Relaxed structures from a DFT study of interstitial Ge at the 90° Shockley partial in Si (Fd-3m)

They can include metastable forms and reference structures, such as a clean host or a free molecule. Learned potentials proposed many of the starting structures, and made any amorphous part.

The defect in the dipole's cell (GeSi576, charge -1, net moment 1 μB), relaxed in r2SCAN:
577
Lattice="18.8433 -18.9121 -0.0004 21.0148 18.9121 -0.0003 0 0 15.3992" pbc="T T T"
Si 16.454 -12.993 0.029
Si 23.083 -12.995 0.043
Si 18.668 -12.208 0.03
Si 25.254 -12.162 0.042
Si 11.925 -9.862 0.019
Si 25.217 -9.83 0.001
Si 7.475 -6.668 0.041
Si 9.703 -5.794 0.039
Si 30.726 5.731 0.02
Si 32.943 6.65 0.025
Si 26.253 9.051 0.007
Si 28.496 9.843 0.024
Si 21.754 12.208 0.019
Si 17.335 13.005 0.003
Si 23.971 12.993 0.035
Si 17.241 15.356 0.026
Si 21.013 -16.155 0.082
Si 16.552 -15.354 0.057
Si 9.694 -3.378 0.061
Si 5.071 -2.752 0.092
Si 37.918 -0.392 0.108
Si 35.637 0.403 0.097
Si 35.348 2.766 0.054
Si 8.649 2.899 0.127
Si 30.723 3.259 0.052
Si 4.344 3.565 0.092
Si 23.875 15.353 0.067
Si 19.417 16.164 0.051
Si 4.751 -0.395 0.241
Si 2.499 0.401 0.159
Si 9.096 0.621 0.524
Si 30.654 0.257 1.185
Si 11.359 0.632 1.428
Si 15.727 -0.397 1.711
Si 13.14 -3.478 1.828
Si 15.437 -2.744 1.834
Si 28.646 -0.595 1.832
Si 22.332 -0.389 1.843
Si 17.983 0.395 1.792
Si 24.565 0.404 1.85
Si 18.275 2.744 1.835
Si 11.774 2.914 1.789
Si 13.988 3.6 1.813
Si 15.323 -12.202 1.95
Si 21.937 -9.852 1.926
Si 15.294 -9.835 1.922
Si 28.519 -9.791 1.88
Si 17.522 -9.054 1.918
Si 10.81 -9.037 1.946
Si 24.131 -9.048 1.923
Si 30.732 -6.782 1.882
Si 17.548 -6.693 1.885
Si 24.138 -6.708 1.896
Si 13.077 -5.859 1.878
Si 19.777 -5.905 1.887
Si 26.34 -5.943 1.88
Si 32.879 -5.886 1.894
Si 26.388 -3.611 1.87
Si 19.874 -3.546 1.86
Si 32.796 -3.516 1.895
Si 28.601 -2.927 1.871
Si 22.104 -2.744 1.869
Si 24.942 2.743 1.877
Si 20.511 3.548 1.859
Si 27.248 3.476 1.887
Si 14.051 5.939 1.85
Si 20.627 5.907 1.881
Si 27.333 5.854 1.909
Si 29.603 6.597 1.936
Si 16.255 6.711 1.865
Si 22.861 6.696 1.897
Si 9.687 6.805 1.869
Si 29.61 9.009 1.945
Si 16.275 9.057 1.888
Si 22.897 9.059 1.918
Si 11.905 9.814 1.878
Si 25.13 9.842 1.934
Si 18.474 9.857 1.904
Si 18.437 12.211 1.926
Si 20.637 13.002 1.943
Si 17.696 -16.144 1.986
Si 19.893 -15.353 1.996
Si 13.098 -12.999 1.954
Si 19.785 -12.998 1.96
Si 21.981 -12.204 1.962
Si 10.822 -6.63 1.952
Si 6.32 -5.894 1.969
Si 6.249 -3.521 2.003
Si 34.982 -2.767 1.958
Si 8.467 -2.652 2.02
Si 39.016 0.406 2.024
Si 5.445 2.768 2.026
Si 34.198 3.551 1.981
Si 7.571 3.664 2.039
Si 7.51 5.995 1.973
Si 25.108 12.212 1.956
Si 20.536 15.359 1.97
Si 22.735 16.149 1.993
Si 1.414 -0.402 2.061
Si 34.62 -0.432 2.062
Si 31.971 2.684 2.058
Si 5.823 0.422 2.187
Si 8.096 -0.313 2.381
Si 32.425 0.405 2.562
Si 12.366 -0.305 3.426
Si 14.655 0.407 3.609
Si 12.018 -2.648 3.743
Si 19.049 -0.401 3.733
Si 14.991 2.751 3.731
Si 10.773 3.763 3.74
Si 18.634 -9.844 3.847
Si 14.163 -9.052 3.843
Si 20.847 -9.053 3.847
Si 27.419 -9.045 3.81
Si 14.189 -6.671 3.809
Si 20.869 -6.696 3.817
Si 27.416 -6.725 3.805
Si 29.637 -6.048 3.8
Si 16.442 -5.905 3.805
Si 23.08 -5.895 3.819
Si 29.636 -3.743 3.796
Si 16.537 -3.542 3.768
Si 23.171 -3.541 3.798
Si 18.794 -2.754 3.782
Si 25.387 -2.756 3.796
Si 25.593 -0.403 3.786
Si 27.822 0.342 3.776
Si 21.294 0.408 3.775
Si 28.351 2.666 3.821
Si 21.593 2.757 3.788
Si 17.212 3.542 3.76
Si 23.856 3.545 3.808
Si 17.319 5.899 3.787
Si 23.967 5.907 3.823
Si 10.78 6.069 3.782
Si 12.998 6.746 3.781
Si 19.536 6.699 3.805
Si 26.225 6.668 3.838
Si 13 9.066 3.801
Si 19.569 9.057 3.826
Si 21.786 9.847 3.843
Si 15.188 9.867 3.802
Si 15.147 12.212 3.81
Si 21.017 -16.153 3.925
Si 16.563 -15.35 3.908
Si 16.459 -12.99 3.878
Si 23.087 -12.991 3.892
Si 18.673 -12.204 3.88
Si 25.257 -12.156 3.892
Si 11.925 -9.856 3.871
Si 25.224 -9.823 3.851
Si 7.474 -6.667 3.889
Si 9.702 -5.794 3.888
Si 9.693 -3.378 3.911
Si 5.073 -2.752 3.937
Si 31.758 -2.839 3.897
Si 35.367 2.76 3.905
Si 30.703 3.379 3.927
Si 4.347 3.568 3.939
Si 30.708 5.79 3.891
Si 32.945 6.657 3.881
Si 26.254 9.048 3.857
Si 28.495 9.844 3.871
Si 21.755 12.208 3.864
Si 17.337 13.003 3.852
Si 23.971 12.994 3.882
Si 17.242 15.353 3.883
Si 23.877 15.353 3.911
Si 19.421 16.161 3.895
Si 37.965 -0.391 3.955
Si 2.505 0.403 3.986
Si 35.708 0.401 3.963
Si 8.648 2.9 3.977
Si 4.755 -0.395 4.078
Si 31.304 -0.585 4.401
Si 9.094 0.621 4.375
Si 11.355 0.632 5.278
Si 29.071 -0.589 5.487
Si 15.725 -0.395 5.563
Si 17.982 0.396 5.646
Si 11.773 2.913 5.639
Si 28.519 -9.79 5.731
Si 30.735 -6.777 5.73
Si 17.551 -6.692 5.735
Si 24.162 -6.688 5.745
Si 13.077 -5.856 5.728
Si 19.782 -5.901 5.738
Si 26.367 -5.915 5.73
Si 26.429 -3.576 5.718
Si 13.138 -3.475 5.678
Si 19.885 -3.543 5.712
Si 28.648 -2.886 5.706
Si 15.435 -2.742 5.684
Si 22.119 -2.738 5.724
Si 22.366 -0.386 5.707
Si 24.613 0.406 5.733
Si 18.275 2.745 5.685
Si 24.957 2.75 5.735
Si 20.512 3.549 5.712
Si 13.986 3.601 5.662
Si 14.051 5.939 5.7
Si 20.627 5.908 5.731
Si 16.253 6.716 5.708
Si 22.862 6.696 5.749
Si 9.686 6.805 5.719
Si 16.274 9.063 5.725
Si 11.903 9.819 5.726
Si 17.716 -16.139 5.832
Si 19.908 -15.345 5.843
Si 13.098 -13.017 5.806
Si 19.795 -12.99 5.809
Si 15.323 -12.208 5.799
Si 21.99 -12.194 5.81
Si 15.293 -9.839 5.771
Si 21.949 -9.84 5.775
Si 17.524 -9.055 5.768
Si 10.811 -9.028 5.798
Si 24.143 -9.032 5.772
Si 10.822 -6.625 5.803
Si 32.919 -5.973 5.761
Si 6.319 -5.893 5.817
Si 32.867 -3.646 5.786
Si 35.001 -2.76 5.816
Si 27.264 3.484 5.76
Si 34.19 3.524 5.824
Si 27.333 5.862 5.77
Si 7.51 5.996 5.822
Si 29.593 6.631 5.807
Si 29.606 9.032 5.803
Si 22.897 9.059 5.768
Si 25.13 9.841 5.783
Si 18.477 9.853 5.751
Si 18.442 12.204 5.772
Si 25.107 12.212 5.804
Si 20.641 12.999 5.789
Si 20.543 15.354 5.814
Si 22.741 16.148 5.838
Si 6.247 -3.519 5.851
Si 8.466 -2.652 5.869
Si 1.453 -0.4 5.899
Si 34.683 -0.405 5.922
Si 39.078 0.417 5.855
Si 31.969 2.656 5.854
Si 5.443 2.768 5.875
Si 7.569 3.664 5.889
Si 5.815 0.421 6.034
Si 8.091 -0.313 6.229
Si 32.419 0.326 6.15
Si 12.361 -0.304 7.276
Si 14.649 0.408 7.457
Si 29.645 -6.03 7.649
Si 29.664 -3.723 7.643
Si 16.537 -3.54 7.616
Si 23.206 -3.523 7.645
Si 18.795 -2.75 7.628
Si 25.43 -2.725 7.642
Si 12.016 -2.647 7.593
Si 19.055 -0.398 7.583
Si 25.8 -0.385 7.594
Si 28.154 0.277 7.569
Si 21.306 0.407 7.625
Si 14.988 2.751 7.58
Si 21.598 2.758 7.639
Si 17.209 3.545 7.606
Si 10.771 3.761 7.589
Si 17.318 5.902 7.632
Si 10.778 6.066 7.631
Si 12.996 6.747 7.63
Si 16.471 -12.982 7.726
Si 23.089 -12.988 7.742
Si 18.683 -12.195 7.728
Si 25.259 -12.152 7.741
Si 11.93 -9.85 7.72
Si 18.643 -9.836 7.696
Si 25.229 -9.817 7.701
Si 14.168 -9.048 7.692
Si 20.856 -9.043 7.695
Si 27.423 -9.036 7.66
Si 7.471 -6.658 7.742
Si 14.191 -6.668 7.658
Si 20.884 -6.685 7.665
Si 27.427 -6.714 7.656
Si 16.443 -5.902 7.654
Si 23.099 -5.879 7.666
Si 9.701 -5.791 7.739
Si 31.815 -2.887 7.727
Si 28.413 2.645 7.665
Si 35.391 2.764 7.747
Si 30.745 3.389 7.747
Si 23.864 3.544 7.662
Si 30.725 5.799 7.731
Si 23.966 5.907 7.676
Si 19.535 6.699 7.655
Si 26.222 6.673 7.695
Si 32.957 6.665 7.729
Si 13 9.068 7.65
Si 19.569 9.057 7.676
Si 26.252 9.054 7.71
Si 15.201 9.834 7.661
Si 21.785 9.848 7.693
Si 28.49 9.857 7.727
Si 15.175 12.164 7.679
Si 21.756 12.208 7.714
Si 17.351 12.993 7.701
Si 23.972 12.994 7.731
Si 17.264 15.343 7.728
Si 19.44 16.156 7.743
Si 21.019 -16.15 7.778
Si 16.58 -15.341 7.751
Si 9.69 -3.375 7.761
Si 5.073 -2.752 7.787
Si 38.049 -0.389 7.779
Si 2.509 0.405 7.844
Si 35.835 0.42 7.77
Si 8.646 2.899 7.827
Si 4.349 3.571 7.79
Si 23.878 15.354 7.761
Si 4.756 -0.394 7.933
Si 31.417 -0.6 8.035
Si 9.087 0.62 8.226
Si 11.35 0.63 9.13
Si 15.72 -0.395 9.408
Si 13.138 -3.475 9.527
Si 15.435 -2.741 9.532
Si 29.312 -0.585 9.467
Si 22.425 -0.388 9.529
Si 17.973 0.401 9.486
Si 24.704 0.39 9.534
Si 18.271 2.75 9.533
Si 11.771 2.912 9.489
Si 13.984 3.6 9.512
Si 14.049 5.939 9.55
Si 15.335 -12.199 9.646
Si 15.299 -9.832 9.62
Si 21.953 -9.836 9.624
Si 28.52 -9.792 9.579
Si 10.812 -9.028 9.647
Si 17.528 -9.05 9.616
Si 24.149 -9.024 9.621
Si 30.735 -6.773 9.58
Si 17.555 -6.688 9.582
Si 24.174 -6.676 9.594
Si 32.93 -5.995 9.607
Si 13.077 -5.855 9.578
Si 19.786 -5.897 9.583
Si 26.38 -5.89 9.579
Si 32.88 -3.675 9.632
Si 19.889 -3.539 9.553
Si 26.463 -3.543 9.569
Si 28.694 -2.853 9.565
Si 22.125 -2.735 9.56
Si 24.981 2.74 9.579
Si 27.286 3.464 9.595
Si 20.509 3.552 9.558
Si 27.342 5.849 9.611
Si 20.624 5.911 9.581
Si 29.598 6.63 9.646
Si 16.257 6.701 9.563
Si 22.859 6.7 9.599
Si 9.686 6.804 9.568
Si 16.283 9.042 9.583
Si 29.607 9.032 9.649
Si 22.895 9.063 9.619
Si 11.902 9.822 9.575
Si 18.479 9.849 9.604
Si 25.128 9.845 9.635
Si 18.448 12.201 9.625
Si 20.646 12.998 9.642
Si 17.714 -16.138 9.685
Si 19.907 -15.344 9.696
Si 13.114 -13.005 9.653
Si 19.797 -12.988 9.659
Si 21.992 -12.191 9.66
Si 10.822 -6.624 9.652
Si 6.317 -5.89 9.672
Si 6.245 -3.518 9.706
Si 35.014 -2.773 9.651
Si 8.464 -2.651 9.722
Si 34.838 -0.405 9.695
Si 32.653 0.366 9.67
Si 39.08 0.416 9.722
Si 32.012 2.664 9.656
Si 5.442 2.768 9.727
Si 34.215 3.54 9.666
Si 7.568 3.663 9.739
Si 7.509 5.995 9.672
Si 25.105 12.215 9.657
Si 20.55 15.354 9.669
Si 22.745 16.149 9.692
Si 1.454 -0.399 9.761
Si 5.81 0.42 9.891
Si 8.087 -0.313 10.084
Si 12.362 -0.305 11.126
Si 31.424 -0.539 11.347
Si 14.651 0.407 11.307
Si 12.016 -2.648 11.443
Si 19.057 -0.398 11.41
Ge 28.122 0.275 11.427
Si 21.308 0.407 11.433
Si 14.989 2.751 11.43
Si 10.771 3.761 11.439
Si 18.638 -9.84 11.545
Si 25.226 -9.82 11.549
Si 14.168 -9.047 11.541
Si 20.851 -9.049 11.544
Si 27.422 -9.039 11.506
Si 14.192 -6.668 11.506
Si 20.876 -6.691 11.512
Si 27.424 -6.718 11.501
Si 29.643 -6.028 11.504
Si 16.444 -5.902 11.501
Si 23.087 -5.89 11.513
Si 29.663 -3.72 11.502
Si 16.539 -3.54 11.462
Si 23.184 -3.535 11.487
Si 31.807 -2.851 11.522
Si 18.798 -2.751 11.471
Si 25.399 -2.74 11.484
Si 25.73 -0.401 11.485
Si 28.416 2.68 11.532
Si 21.598 2.757 11.478
Si 17.209 3.544 11.46
Si 23.863 3.542 11.495
Si 17.318 5.901 11.491
Si 23.969 5.905 11.519
Si 10.778 6.066 11.481
Si 12.995 6.746 11.48
Si 19.534 6.699 11.507
Si 26.227 6.666 11.536
Si 12.998 9.066 11.499
Si 19.569 9.057 11.53
Si 15.203 9.822 11.512
Si 21.784 9.849 11.546
Si 15.179 12.148 11.526
Si 21.014 -16.152 11.632
Si 16.573 -15.343 11.605
Si 16.467 -12.985 11.577
Si 23.086 -12.991 11.592
Si 18.679 -12.199 11.579
Si 25.257 -12.154 11.59
Si 11.931 -9.85 11.568
Si 7.472 -6.664 11.592
Si 9.701 -5.793 11.59
Si 9.691 -3.376 11.612
Si 5.071 -2.751 11.643
Si 38.033 -0.389 11.648
Si 35.814 0.415 11.643
Si 35.383 2.763 11.601
Si 30.751 3.384 11.565
Si 4.345 3.568 11.641
Si 30.73 5.793 11.564
Si 32.958 6.666 11.573
Si 26.254 9.048 11.556
Si 28.494 9.848 11.578
Si 21.754 12.209 11.57
Si 17.35 12.992 11.551
Si 23.97 12.996 11.586
Si 17.263 15.343 11.574
Si 23.875 15.356 11.618
Si 19.438 16.157 11.596
Si 2.495 0.402 11.711
Si 8.646 2.898 11.677
Si 4.747 -0.394 11.793
Si 9.089 0.62 12.076
Si 11.353 0.631 12.98
Si 32.481 0.361 13.221
Si 15.729 -0.396 13.255
Si 17.987 0.396 13.33
Si 11.773 2.913 13.339
Si 28.516 -9.793 13.427
Si 30.728 -6.779 13.43
Si 17.55 -6.693 13.432
Si 24.136 -6.715 13.443
Si 26.336 -5.954 13.427
Si 32.92 -5.998 13.438
Si 13.078 -5.858 13.427
Si 19.779 -5.903 13.432
Si 32.869 -3.678 13.427
Si 26.361 -3.629 13.411
Si 13.14 -3.476 13.376
Si 19.88 -3.544 13.403
Si 28.565 -2.975 13.419
Si 15.438 -2.742 13.381
Si 22.112 -2.741 13.409
Si 22.341 -0.387 13.37
Si 24.577 0.406 13.356
Si 18.276 2.745 13.382
Si 24.955 2.744 13.421
Si 20.513 3.548 13.404
Si 27.263 3.479 13.443
Si 13.986 3.6 13.363
Si 14.05 5.939 13.4
Si 20.627 5.907 13.429
Si 16.254 6.711 13.421
Si 22.862 6.696 13.445
Si 9.685 6.803 13.417
Si 16.276 9.056 13.447
Si 11.899 9.817 13.426
Si 17.701 -16.144 13.54
Si 19.897 -15.352 13.549
Si 13.1 -13.011 13.502
Si 19.787 -12.998 13.511
Si 15.324 -12.207 13.496
Si 21.982 -12.205 13.511
Si 21.937 -9.854 13.474
Si 15.294 -9.838 13.47
Si 17.523 -9.055 13.466
Si 24.13 -9.052 13.471
Si 10.811 -9.034 13.497
Si 10.822 -6.628 13.502
Si 6.319 -5.893 13.522
Si 34.995 -2.773 13.491
Si 28.952 -0.695 13.497
Si 34.69 -0.418 13.51
Si 31.974 2.659 13.485
Si 34.188 3.534 13.515
Si 27.336 5.856 13.464
Si 7.508 5.994 13.522
Si 29.605 6.601 13.498
Si 29.611 9.012 13.499
Si 22.897 9.059 13.468
Si 25.13 9.841 13.482
Si 18.476 9.853 13.457
Si 18.441 12.206 13.48
Si 25.107 12.212 13.506
Si 20.639 13.002 13.497
Si 20.539 15.358 13.525
Si 22.737 16.149 13.547
Si 6.247 -3.52 13.556
Si 8.465 -2.652 13.572
Si 1.426 -0.401 13.63
Si 39.037 0.409 13.602
Si 5.442 2.767 13.577
Si 7.568 3.663 13.589
Si 5.814 0.42 13.742
Si 8.09 -0.313 13.934
Si 31.05 -0.722 14.599
Si 12.369 -0.305 14.974
Si 14.659 0.406 15.156
Si 29.604 -3.769 15.343
Si 23.157 -3.551 15.345
Si 16.537 -3.542 15.314
Si 31.727 -2.875 15.282
Si 18.794 -2.754 15.325
Si 25.368 -2.772 15.34
Si 12.02 -2.648 15.293
Si 19.045 -0.401 15.272
Si 25.546 -0.418 15.297
Si 27.767 0.292 15.27
Si 21.288 0.408 15.302
Si 14.991 2.75 15.28
Si 21.592 2.757 15.332
Si 17.213 3.54 15.309
Si 23.855 3.544 15.346
Si 10.773 3.764 15.289
Si 17.32 5.898 15.34
Si 10.779 6.069 15.331
Si 12.997 6.747 15.33
Si 12.998 9.067 15.349
Si 18.63 -9.848 15.397
Si 14.163 -9.054 15.391
Si 20.842 -9.058 15.395
Si 27.413 -9.055 15.358
Si 14.189 -6.673 15.357
Si 20.863 -6.701 15.364
Si 27.402 -6.739 15.354
Si 29.623 -6.069 15.362
Si 16.442 -5.905 15.352
Si 23.072 -5.904 15.365
Si 28.349 2.614 15.368
Si 23.967 5.906 15.37
Si 19.536 6.698 15.356
Si 26.223 6.673 15.386
Si 19.569 9.056 15.379
Si 21.785 9.847 15.394
Si 15.189 9.859 15.372
Si 15.151 12.2 15.391
